r2SCAN predicts that tetragonal Cu₂FeSiS₄ (I4̄2m, #121) (remark: not the ground state) has a mass density of 3.948 g cm⁻³, an average nearest-neighbor distance ⟨d_NN⟩ of 2.209 angstrom, a unit-cell edge length a of 5.264 angstrom, a c lattice constant of 10.30 angstrom and an average distance from the Fe site to its 4 nearest neighbors of 2.340 angstrom. Experiment gives Cu2FeSiS4 (orthorhombic, Pmn21) a density of 3.85 g/cm³ (calculated from X-ray cell). r2SCAN gives trigonal Cs₂CaO₂ (P3̄m1, #164) a mass density of 4.686 g cm⁻³, an average nearest-neighbor distance ⟨d_NN⟩ of 2.602 angstrom, a unit-cell edge length a of 3.715 angstrom, a c lattice constant of 10.02 angstrom and an average distance from the Cs site to its 3 nearest neighbors of 2.744 angstrom. HSE06 gives rhombohedral CsAuH₂ (R3̄m, #166) a mass density of 4.553 g cm⁻³, an average nearest-neighbor distance ⟨d_NN⟩ of 2.018 angstrom, a unit-cell edge length a of 5.190 angstrom, a c lattice constant of 15.57 angstrom and an average distance from the Cs site to its 6 nearest neighbors of 3.144 angstrom. PBEsol predicts that monoclinic Cu₂Al (P2₁/m, #11) has a mass density of 6.886 g cm⁻³, an average nearest-neighbor distance ⟨d_NN⟩ of 2.488 angstrom, a unit-cell edge length a of 4.055 angstrom, a b-axis lattice constant of 2.992 angstrom, a c lattice constant of 6.361 angstrom and a cell angle beta (conventional cell) of 105.7 deg. HSE06 predicts that Ni4SnSiO8 (F-43m) has a mass density of 5.904 g cm⁻³, an average nearest-neighbor distance ⟨d_NN⟩ of 1.862 angstrom, a unit-cell edge length a of 8.307 angstrom, a mean bond length at the Si site for 4-fold coordination of 1.671 angstrom and a mean bond length at the Sn site for 4-fold coordination of 1.937 angstrom. PBEsol gives cubic SrPb₃S₄ (Pm3̄m, #221) a mass density of 6.708 g cm⁻³, an average nearest-neighbor distance ⟨d_NN⟩ of 2.959 angstrom, a unit-cell edge length a of 5.918 angstrom, a mean bond length at the Pb site for 6-fold coordination of 2.959 angstrom and a mean bond length at the Sr site for 6-fold coordination of 2.959 angstrom. r2SCAN predicts that TiAlN2 (P4/mmm) has a mass density of 4.735 g cm⁻³, an average nearest-neighbor distance ⟨d_NN⟩ of 2.070 angstrom, a mean bond length at the Al site for 6-fold coordination of 2.082 angstrom and a mean bond length at the Ti site for 6-fold coordination of 2.082 angstrom. PBEsol gives orthorhombic Ru₃RhAu₄ (C222, #21) a mass density of 16.47 g cm⁻³, an average nearest-neighbor distance ⟨d_NN⟩ of 2.750 angstrom, a unit-cell edge length a of 5.525 angstrom, a b-axis lattice constant of 7.884 angstrom, a c lattice constant of 5.529 angstrom and a mean bond length at the Rh site for 12-fold coordination of 2.775 angstrom.